Computed values

When the reaction Co(iPr-amd)2(g) + 2 BH3(g) → Co(s) + 2 BH2N(C(CH3)(NCH(CH3)2))(CH(CH3)2)(g) + H2(g) (iPr-amd: N,N'-diisopropylacetamidinate) is calculated with optB88-vdW//rev-vdW-DF2 (remark: this method missed its lab check, putting depositions too far uphill), the electronic energy of reaction is -4.51 eV, the reaction free energy at 200 °C with each gas at 1 bar is -4.47 eV, the reaction free energy at 300 °C with each gas at 1 bar is -4.47 eV and the reaction free energy at 400 °C with each gas at 1 bar is -4.47 eV.
When (Li, B)-codoped ZnO in the rocksalt structure (4.17% and 4.17% of cation sites, respectively) (zero external stress, random alloy modelled by one Zn<sub>44</sub>Li<sub>2</sub>B<sub>2</sub>O<sub>48</sub> SQS) is calculated with LDA (remark: not checked against measurements), the lattice constant a is 4.211 Å.
We ran DD-r2SCAN on C on Si's site next to P on Si's site in 4H-SiC [P63mc] (in its lowest form at each charge) (remark: not checked against measurements) and found that its V<sub>rel</sub> (q = +1, E<sub>F</sub> = VBM) is -12.3 Å3, its relaxation volume for q = +1, E<sub>F</sub> at the CBM is -11.8 Å3, its formation energy shift per percent of tensile biaxial (001) strain, q = +1, at E<sub>F</sub> = E<sub>V</sub> is 298 meV/%, its strain derivative of the defect formation energy for uniaxial stress along [100] (tensile strain positive), charge state +1, E<sub>F</sub> at the VBM, minimum over defect orientations is 113 meV/% and its strain coefficient of the formation energy (tension positive) for uniaxial loading along [100] with free lateral relaxation, most positive over orientations, charge +1, Fermi level at E<sub>V</sub> is 128 meV/%.
We ran r2SCAN with semicore states on an O atom (bonded to 2 In and 2 Ga at 1.88 to 2.38 Å) in amorphous In-Ga oxide (In:Ga = 3:1) (defect-free, quenched sample 7) (remark: such values missed their lab check; a learned potential made the glass) and found that its C_Q(¹⁷O) is 1.77 MHz.
When a C atom (bonded to N and 2 C) of intact adsorbed aniline on hydroxylated hexagonal La2O3(0001), with 10.0 OH per nm² (coverage 0.83 per nm²) is calculated with r2SCAN on r2SCAN+rVV10 geometries (remark: one of several forms of this termination; the surface is metastable, as it has a lower form; a bond of the surface opens), the C Bader charge (ground state) is 0.40 e.
When monoclinic (P21/c) HfO2 with Al on 9.38% of the cation sites and V on 9.38% of the cation sites (stress-free, one quasi-random Hf26Al3V3O64 cell) is calculated with PBEsol, the mean static k value at fixed strain is 20.9, the lowest principal static dielectric constant at constant strain is 16.4, the second-largest principal static permittivity at constant strain is 22.2 and the largest principal static relative permittivity ε^S is 24.2.
When Si<sub>3</sub>Ge in the P-4m2 structure with 0.521% substitution of Si by N (1.9×10²⁰ cm⁻³) (ordered alloy, q = 0 dopants in a periodic supercell, 4 Si first neighbours, undoped-host r2SCAN lattice parameters, site symmetry C<sub>s</sub>, scalar-relativistic) is calculated with LAK on r2SCAN geometries (remark: not checked against measurements), the height of the conduction valley at 0.33 of the Γ-to-Z distance above the conduction band minimum in the pristine host is 0.156 eV.
We ran DD-r2SCAN on C on Si's site next to C on Si's site in beta-Si3N4 [P63/m] (net spin 1 μB at charge +1 and 0 μB at charge 0, in a metastable form at charge +1) (remark: the pair isn't bound at some charges; such values missed their lab check) and found that its Franck–Condon energy E<sub>FC</sub> in final charge state +1, from the ground-state geometry of initial charge state 0 is 0.90 eV, its S (q = +1, from the q = 0 geometry) is 12, its ħΩ (charge +1, +1/0 configuration coordinate) is 66 meV, its Franck–Condon energy E<sub>FC</sub> in final charge state 0, from the ground-state geometry of initial charge state +1 is 0.97 eV, its S (q = 0, from the q = +1 geometry) is 13 and its ħΩ (charge 0, +1/0 configuration coordinate) is 69 meV.